At the r2SCAN+D4 level, a sheet of Bi₂Sb₂S₃Te₃ in P2/m, No. 10 (2-layer slab) shows a cleavage energy E_cl of 0.2 J/m². At the r2SCAN+D3(BJ) level, a sheet of Pt₃TeS₅ in Cm, No. 8 (2-layer slab) shows a cleavage energy E_cl of 0.5 J/m².